a single In adatom at a close-packed step of Al(100) by transition-state theory on RPBE with r2SCAN+rVV10's prefactor (remark: the same calculation in r2SCAN+rVV10 missed its lab check on barriers; only a scale, as the barrier is under 3 kT) → hop frequency per pathway along the bottom of the step at 250 °C 1.4e+11 s⁻¹, hop frequency per pathway along the bottom of the step at 400 °C 2.4e+11 s⁻¹